Computed values

Ca<sub>2</sub>LaAgF<sub>8</sub> (I4/mmm, #139) / r2SCAN / lattice constant a: 5.569 Å / lattice constant c: 11.31 Å / density: 4.533 g/cm³ / mean distance to the nearest neighbour: 2.395 Å
ordered Mg<sub>0.5</sub>Cd<sub>0.5</sub>Se (R3m, #160), -1.2% uniaxial strain along [0001] / HSE06 / lattice constant a: 4.294 Å / lattice constant c: 20.66 Å / density: 4.451 g/cm³ / mean distance to the nearest neighbour: 2.589 Å / shortest distance from Cd to its first shell of neighbours: 2.644 Å / longest distance from Cd to its first shell of neighbours: 2.652 Å
MgHfAg4 (Cmmm) / r2SCAN / lattice constant a: 4.904 Å / lattice constant b: 8.906 Å / lattice constant c: 4.934 Å / density: 9.776 g/cm³ / mean distance to the nearest neighbour: 2.864 Å / mean distance from Hf to its 10 nearest neighbours: 2.890 Å
TiRhNi<sub>2</sub> (I4/mmm, #139), at 4.5 GPa / r2SCAN / lattice constant a: 3.588 Å / lattice constant c: 7.556 Å / density: 9.156 g/cm³ / mean distance to the nearest neighbour: 2.537 Å / mean distance from the Ni site to its 12 nearest neighbours: 2.582 Å
CdGa4P4Se (R3m) / r2SCAN / lattice constant a: 3.906 Å / lattice constant c: 49.15 Å / density: 4.559 g/cm³ / mean distance to the nearest neighbour: 2.391 Å
Hf<sub>2</sub>Co (I4/mcm, #140) / r2SCAN (remark: doubtful) / lattice constant a: 6.221 Å
La<sub>4</sub>Lu (R-3m, #166), at 2 GPa / r2SCAN / lattice constant a: 3.609 Å / lattice constant c: 43.98 Å / density: 7.338 g/cm³ / mean distance to the nearest neighbour: 3.545 Å / mean distance from the Lu site to its 12 nearest neighbours: 3.556 Å
ZrSnS3Te (P3m1) / r2SCAN+rVV10 / lattice constant a: 3.743 Å / lattice constant c: 12.42 Å / density: 4.779 g/cm³ / mean distance to the nearest neighbour: 2.627 Å